oxygen vacancy in amorphous In–Al–Zn–O (In:Al:Zn = 3:1:2), average of 5 sites, O surrounded by 3 In + 1 Zn by HSE (remark: a learned potential made the glass; not checked against measurements; the RPA puts such levels lower in energy; some of its traps are shallow in r2SCAN, and may ionise in a larger cell) → +2/0 thermodynamic charge-state transition level below the conduction band minimum, one site for both charges 0.07 eV